First-principles data

rev-vdW-DF2 predicts that the band of the antisymmetric C-H stretch of CH2 bonded to C and Si (one mode per cell) at the reacting site after the step N-H* + Si(nPr)(OMe)3 → N-Si(nPr)(OMe)2* + MeOH on β-Si3N4(0001) with NH2 and NH coverages of 6.0 and 6.0 nm⁻² (1.5 nm² cell) (remark: not checked against measurements; the product may have lower forms) has an integrated IR absorption intensity per cell, polarised along the surface normal of 2.7 km/mol. r²SCAN+rVV10 predicts that the band of the symmetric C-H stretch of CH3 bonded to N (6 modes per cell) at the reacting site after the step Zn-O-H* + Hf(NMe2)4 → Zn-O-Hf(NMe2)3* + HNMe2 (earlier: ZnMe2 binds at O-H and loses Me as CH4, then H2O replaces the grafted group's Me with OH, releasing CH4) on hydroxylated α-cristobalite SiO2(101) (single silanols, 4.9 OH/nm²) (1.6 nm² cell) (remark: not checked against measurements; the product may have lower forms) has an integrated IR absorption intensity per cell, polarised along the surface normal of 150 km/mol. r²SCAN+rVV10 gives the band of the C-C stretch of CH bonded to two C (mixed with the bend of CH bonded to two C; the 3rd highest in wavenumber of 3 such; one mode per cell) at the reacting site after the step Si-H* + CoCp2 → Si-C5H5* + CoH(C5H5) on Si(100)-(2×1), with one H on each dimer atom (1.2 nm² cell) (remark: not checked against measurements; the product may have lower forms) an integrated IR absorption intensity per cell, polarised along the surface normal of 0.1 km/mol. r²SCAN+rVV10 predicts that the band of the C-H stretch of CH3 bonded to N (the highest in wavenumber of 3 such; 2 modes per cell) at the reacting site after the step SiMe3(NMe2) → SiMe3* + NMe2* on bare MgO(100) surface (1.4 nm² cell) (remark: not checked against measurements; the product may have lower forms) has an integrated IR absorption intensity per cell, polarised along the surface normal of 5.4 km/mol. DFT (PBEsol) gives the band of the bend of OH bonded to two Al (the 3rd highest in wavenumber of 3 such; one mode per cell) at the reacting site before the step O-H* + HfBr4 → O-HfBr3* + HBr on hydroxylated α-Al2O3(0001), with 15.3 bridging OH per nm² (1.4 nm² cell) (remark: not checked against measurements; less sure, as it couples to atoms that were held) an integrated IR absorption intensity per cell, polarised along the surface normal of 4.5 km/mol. DFT (PBEsol) gives the band of the bend of OH bonded to two Hf (the 2nd highest in wavenumber of 5 such; one mode per cell) at the reacting site before the step O-H* + RuCp2 → O-Ru(C5H5)* + CpH on OH-covered monoclinic HfO2(-111) (2.3 terminal OH nm⁻², 2.3 bridging OH nm⁻²) (1.3 nm² cell) (remark: not checked against measurements; rough, from few k-points) an IR band intensity per simulation cell (sum over both field directions parallel to the surface) of 140 km/mol. rev-vdW-DF2 predicts that the band of the antisymmetric Pt-C stretch of CH3 bonded to Pt (mixed with the skeletal bend at CH bonded to two C and Pt; 3 modes per cell) at the reacting site after the step Pt(MeCp)Me3 → C9H15Pt* + H* (Pt(MeCp)Me3 dissociates at a C-H bond of the ring's methyl) on Ru(0001) surface with a (2×2) overlayer of O in hcp hollows at 0.25 ML coverage (1.0 nm² cell) (remark: not checked against measurements; the product may have lower forms) has an integrated IR absorption intensity per cell, polarised along the surface normal of 0.5 km/mol. rev-vdW-DF2 gives the band of the C-H stretch of CH3 bonded to three Mo (one mode per cell) at the reacting site after the step AlMe2(OiPr) → AlMe(OiPr)* + Me* on clean Mo(110) (1.1 nm² cell) (remark: not checked against measurements; the product may have lower forms) an integrated IR absorption intensity per cell, polarised along the surface normal of 0.3 km/mol. r²SCAN+rVV10 predicts that the band of the bend of OH bonded to Ga and W (mixed with the W-F stretch of F bonded to W; the lower in wavenumber of 2 such; one mode per cell) at the reacting site before the step O-H* + O-WF5* → (O)2WF4* + HF (earlier: WF6 binds at O-H and loses F as HF) on a-InGaZnO4 surface at a coverage of 6.9 OH/nm² (1.2 nm² cell) (remark: not checked against measurements; one small patch, and a learned potential made the glass) has an integrated IR absorption intensity per cell, polarised along the surface normal of 16 km/mol.